First-principles data

## ScPt3Al2 (10-10) (P63/mmc, No. 194), 7.4 Å film
HSE12s results
work function Φ: 4.52 eV

## rock-salt ZrN
TM results
DOS near EF (about ±0.4 eV): 0.325 states/eV per atom

## ilmenite-type ZnTiO3 (R-3), In substituting for Zn, 1 in 8
r2SCAN results
total spin moment ms of the cell: 1 Bohr magnetons
largest atomic spin magnetic moment: 0.319 Bohr magnetons

## Pd3Se (Cmcm, No. 63)
PBEsol results
E_form: -0.18 eV/atom

## FeAuZn (P4/nmm, No. 129), Mo on the Fe site (Mo_Fe), 1 in 8
AM05 results
remark: doubtful: it includes the strain energy of another functional's geometry
energy of substitution: 0.50 eV

## Cu17In2 (R-3m, No. 166), Pd on the Cu site (Pd_Cu) (14-fold site), 1 in 34
BEEF-vdW results
DOS near EF (about ±0.4 eV): 0.332 states/eV per atom

## CrPdAs (P-62m)
r2SCAN results
lattice constant a: 6.626 Å
lattice parameter c: 3.686 Å

## AgAl5 (P3m1, No. 156), Cd on the Al site (Cd_Al) (site 6 of 10), 1 in 40
PBEsol results
energy of substitution: 0.56 eV

## Nb4CrN5 (I4/m), (100) surface, 13.7 Å film
PBEsol+DMFT results
largest screened d-shell local moment in the paramagnetic phase: 1.309 Bohr magnetons
maximum short-time (τ = 0) d-shell moment: 2.268 Bohr magnetons
ratio of the quasiparticle effective mass to the band mass: 2.045

## MgSc3Zn (Cmcm, No. 63)
PBEsol results
cell volume per atom: 20.8 Å³ per atom

## BiAsS3 (Pnma), (010) surface, 5.7 Å film
HSE06 results
calculated bandgap energy: 1.78 eV

## Li5Cu (Amm2, No. 38)
AM05 results
DOS near EF (about ±0.4 eV): 0.407 states/eV per atom